rev-vdW-DF2 predicts that the reaction Mo((CH3)3CN)* → Mo* + (CH3)3CN* on Mo(110) precovered with 10.7 O per nm² (1.12 nm² cell) (remark: this method missed its lab check on clean surfaces' barriers; the layer has a lower arrangement that the search missed; the layer rearranges into a higher form than its reference, and a lower one may exist; no saddle, and the path may rise further) has a maximum energy along the proposed path relative to the separately adsorbed products of 0.78 eV.